DFT results

We ran HSE12s on the (101) surface of Zr4CoGa (P4/mcc) (8.3 Å film) and found that its work function is 3.6 eV.